Simulation summary

PBEsol ΔSCF on r²SCAN+rVV10 geometries predicts that a C atom (bonded to H and 2 C, and to Al of the surface) of intact adsorbed CoCp(CO)2 on clean Al(111) surface (coverage = 0.91/nm2) (remark: not checked against measurements; partly dissociated, with a bond stretched by over 18%) has a core-level C 1s binding-energy shift (relative to C bonded to H, 2 C and Co in gaseous CoCp(CO)2, after adding the adsorbate-free surface's work function) of -3.10 eV.
r²SCAN ΔSCF on r²SCAN+rVV10 geometries gives a C atom (bonded to 3 H and C; one of 4 alike) of intact adsorbed SiH2(NEt2)2 on bare cubic TaN(100), distorted (coverage 0.65 per nm²) (remark: not checked against measurements; the thin slab distorts; the surface is metastable, as it has a lower form; the slab is probably too thin, so it may be 0.4 eV off; the hole is probably overscreened in this small cell) a core-level C 1s binding-energy shift (relative to C bonded to 3 H and C in gaseous SiH2(NEt2)2, after adding the adsorbate-free surface's work function) of -0.47 eV and a final-state (screening) part of the C 1s shift (relative to C bonded to 3 H and C in gaseous SiH2(NEt2)2, after adding the adsorbate-free surface's work function) of -1.44 eV.